Q: What does optB88-vdW//rev-vdW-DF2 give for the reaction AlH2(Me-amd)* → AlH(Me-amd)* + H* on Rh(111) (Me-amd: N,N'-dimethylacetamidinate) (remark: the same calculation in rev-vdW-DF2 missed its lab check; a bond is so stretched that an adsorbate may be little more than its pieces; the path may not begin at the reactant's pose; no saddle was found on the path)?
A: The peak energy of the proposed reaction pathway with respect to the adsorbed reactant is 0.00 eV.

Task: estimate the rev-vdW-DF2 result for the reaction Al(CH3CH(CH2)CH3)(CH3)* → Al(CH3CH(CH2)CH3)* + CH3* on Al-terminated Al3Ta(110) (remark: this method missed its lab check; no saddle, as the path falls straight to the products; the top lies below the separated reactants or products).
Answer: peak energy of the proposed reaction pathway with respect to the adsorbed reactant 0.15 eV

Task: estimate the optB88-vdW//rev-vdW-DF2 result for bond scission in adsorbed SiFI yielding SiF* + I* on the Si/Ti-terminated (131) plane of the C54 polymorph of TiSi₂ (Miller indices for a < b < c) (remark: the same calculation in rev-vdW-DF2 missed its lab check; no saddle was found on the path).
Answer: peak energy of the proposed reaction pathway with respect to the adsorbed reactant 0.08 eV

Q: What does rev-vdW-DF2 give for the reaction Mo(CH2CHCH2)Cp(CO)2* → Mo(CH2CHCH)Cp(CO)2* + H* on Mo(110) precovered with 1.7 (Cp) per nm² (1.75 nm² cell) (remark: this method missed its lab check on clean surfaces' barriers; an adsorbed state may be short-lived; no saddle, as the path falls straight to the products)?
A: The peak energy of the proposed reaction pathway with respect to the adsorbed reactant is 0.17 eV.